Computed values

Within DFT-r2SCAN, the fluorine-boron pair (F_C–B_Si) in 4H-silicon carbide (4H polytype, charge +2, Cs symmetry, local vibrational mode: the highest of 2, mostly of atoms other than the defect's B and F, in a phonon gap) (remark: its lab check passed, but had no case like this) is found to have an isotope shift of the harmonic wavenumber (¹⁰B in place of ¹¹B at the defect's B) of 0.9 cm-1.